Calculated properties

Compound; Space group; Case; Method; Remark; Result
W3Rh5; Amm2, #38; -; PBEsol; -; "transverse acoustic velocity v_T in polycrystalline form 3.243 km s⁻¹; Debye temperature from elastic wave velocities 444.6 K"
Sr2BiSbO6; C2/m, #12; -; HSE06; -; Γ-point frequency of the computational cell's topmost phonon branch 699.0 cm-1
TiRh4Al3; P4/mmm, #123; -; HSEsol; -; average DOS within approximately ±0.2 eV of the Fermi level 0.334 states/eV per atom
Ir2CrGaO8; Immm, #71; -; r2SCAN+rVV10; doubtful: it includes the strain energy of another functional's geometry; mixing energy relative to IrGaO4 and IrCrO4 in the Cmmm structure -5.899 meV per atom
CuGaSiO4; Imma, #74; -; MACE-MPA-0 (machine-learned potential); -; lowest zone-centre optic mode frequency (negative when imaginary) -78.34 cm-1
ordered Ga0.75Al0.25N; I-42m, #121; uniaxially strained by -3% along [001]; HSE06+BSE; -; index of refraction at 589 nm (excitons included) 2.344
Pd5Sn; C2/m, #12; under biaxial strain of +3% in the (010) plane, other dimensions fixed; PET-OMat-S (machine-learned potential); -; lowest zone-centre optic mode frequency (negative when imaginary) 82.20 cm-1
YHfZn4; P4/mmm, #123; -; r2SCAN+SOC; -; calculated bandgap energy 0.00 eV
AuCuZn2; Pmmn, #59; -; PBEsol; -; calculated bandgap energy 0.00 eV
Cd3BeN2O; P4/mmm, #123; lattice parameters set to Ca3BeN2O values; PBEsol; -; calculated bandgap energy 0.00 eV
Y2ZnGeO6; R-3, #148; -; MS1; doubtful; harmonic average of the effective mass of holes over crystal directions 1.575 m_e
Si3CO8; P1, #1; -; PBEsol; -; "mean electronic dielectric constant ε_∞ 2.280; n_∞ (orientational average) 1.510"